Simulation summary

At the PBEsol ΔSCF on r²SCAN+rVV10 geometries level, a Cl atom (in AlCl; bonded to Al; accepting an H bond from O) of the adsorbed product of the step O-H* + O-AlCl2* → (O)2AlCl* + HCl (earlier: AlCl3 monomer binds at O-H and loses Cl as HCl) on am-InGaZnO$_{4}$ with a surface OH concentration of 6.9 per nm² (coverage 0.86 per nm²) (remark: not checked against measurements; one small patch, and a learned potential made the glass; the surface is metastable, as it has a lower form; the product may have lower forms) shows an E$_{B}$(Cl 2p3/2) − E$_{B}$(Cl 2p3/2, Cl bonded to Al in AlCl$_{3}$ gas) of -3.00 eV. At the harmonic transition-state theory on RPBE//rev-vdW-DF2 level, the reaction Co(acac)3* → Co(acac)2* + acac* on Al/Co-terminated CoAl(110) (acac: acetylacetonate) (remark: the program warned about an electronic state; DFT didn't follow the whole path) shows a base-10 logarithm of the per-site reverse rate constant in s⁻¹ at 300 °C and unit coverages of 4.2. At the rev-vdW-DF2 level, the reaction Al(CH3)3* → Al(CH3)2* + CH3* on Rh(211) precovered with 7.5 CH3 per nm² (1.07 nm² cell) (remark: this method missed its lab check on clean surfaces' barriers; an adsorbed state may be short-lived; it may split as it lands; the layer rearranges into a higher form than its reference, and a lower one may exist) shows an E$_{TS}$ − E$_{IS}$, with the adsorbed reactant as initial state of 0.97 eV. At the r2SCAN level, the Zr_Al substitutional defect at the (101) symmetric [010]-tilt grain boundary in θ-CuAl$_{2}$ (substituting on the most open Al site, one solute atom per 0.92 nm²) (remark: not checked against measurements; a lower structure of the clean boundary exists) shows an energy change on moving the solute from a substitutional site in bulk CuAl$_{2}$ to the segregation site of 0.07 eV.